BeCsPS₄(1 0 0) surface [I4̄, #82]
functional: r²SCAN+rVV10
ionization potential: 5.85 eV

SnNa₂Cl₆(0001) surface [P3̄1m, #162]
functional: r²SCAN+rVV10
ionization potential: 8.41 eV

A-type Y2O3 [P-3m1], (0001) surface
functional: r2SCAN
ionization potential: 6.58 eV

BaPt [Fm-3m], (100) surface
functional: PBE
ionization potential: 4.01 eV

HfNI(0 0 1) surface [P4/nmm, #129]
functional: r²SCAN+D4
ionization potential: 6.01 eV

Hf₁₁CaCs₂N₁₆(0001) surface [P3̄m1, #164]
functional: r2SCAN
ionization potential: 2.18 eV

ZrSeS(1 0 1̄) surface [P2/m, #10]
functional: r²SCAN+rVV10
ionization potential: 6.46 eV

Cs₂CuS₂H(0 0 1) surface [P2₁/m, #11]
functional: r²SCAN+rVV10
ionization potential: 3.35 eV